Computed values

Task: estimate the r2SCAN result for strontium metaniobate (P2_1).
Answer: formation energy from the elements -3.09 eV per atom

Task: estimate the r²SCAN+rVV10 result for Ga3Pd2La (P6/mmm).
Answer: formation energy from the elements -0.81 eV per atom

Task: estimate the r2SCAN result for AlYSi (P6_3/mmc).
Answer: formation energy from the elements -0.64 eV per atom

Task: estimate the r2SCAN result for YLaO2Se (I4mm).
Answer: formation energy from the elements -3.36 eV per atom

Q: What does r2SCAN give for Cs3PO2S2 (Pnma)?
A: The formation energy from the elements is -1.79 eV per atom.

Task: estimate the r2SCAN result for CsKHfCl6 (P21/m).
Answer: formation energy from the elements -2.30 eV per atom

Q: What does r2SCAN give for Cu2SiSe4 (I-4)?
A: The formation energy from the elements is -0.28 eV per atom.

Task: estimate the r2SCAN result for Pd4H3 (Pm-3m).
Answer: formation energy from the elements -0.06 eV per atom

Q: What does r2SCAN give for L21 AlMnPd2?
A: The formation energy from the elements is -0.72 eV per atom.

Task: estimate the LDA result for Ga2MgLi (P4/mmm).
Answer: formation energy from the elements -0.25 eV per atom

Task: estimate the r2SCAN result for RbGeF3 (P2_1/m).
Answer: formation energy from the elements -2.64 eV per atom

Q: What does r2SCAN give for sodium tetrachloropalladate(II) (I4/m) (ISPIN = 1)?
A: The formation energy from the elements is -1.45 eV per atom.

Task: estimate the r2SCAN result for RuCoP2 (Pmn2_1).
Answer: formation energy from the elements -0.56 eV per atom

Task: estimate the r²SCAN+rVV10 result for antimony(III) oxide (P2_1/c).
Answer: formation energy from the elements -1.42 eV per atom
In experiments on Sb2O3 (β, cubic, Fd-3m), the formation enthalpy is -721 kJ/mol.

Task: estimate the r²SCAN+rVV10 result for PbGeF6 (R-3).
Answer: formation energy from the elements -2.73 eV per atom

Task: estimate the PBEsol result for Sn2Li3 (I4/mmm).
Answer: formation energy from the elements -0.34 eV per atom

Q: What does HSE06 give for thallium(I) carbonate (C2/m)?
A: The formation energy from the elements is -1.15 eV per atom.
In experiments on Tl2CO3 (monoclinic, C2/m), the formation enthalpy is -699 kJ/mol, or -1.21 eV/atom (298 K).

Q: What does r²SCAN+rVV10 give for NaGeBO4 (R3c)?
A: The formation energy from the elements is -2.12 eV per atom.

Task: estimate the r2SCAN result for WVP2 (P6_3/mmc).
Answer: formation energy from the elements -0.71 eV per atom

Q: What does r2SCAN give for CaPb4O5 (I4/m)?
A: The formation energy from the elements is -1.55 eV per atom.

Task: estimate the PBEsol result for Ir2PaYGe4 (Immm).
Answer: formation energy from the elements -0.78 eV per atom

Task: estimate the r²SCAN+rVV10 result for gamma-germanium monoselenide (P6_3mc).
Answer: formation energy from the elements -0.24 eV per atom
In experiments on GeSe (Pnma), the formation enthalpy is -50.3 kJ/mol, or -0.261 eV/atom (298.15 K, fluorine combustion calorimetry).

Q: What does r2SCAN give for AlCu2 (P-62m)?
A: The formation energy from the elements is -0.17 eV per atom.
In experiments on AlCu2 (γ), the formation enthalpy is -68.9 kJ/mol, or -0.238 eV/atom.

Q: What does vdW-DF-cx give for NbTaS2Cl2 (P3m1)?
A: The formation energy from the elements is -1.32 eV per atom.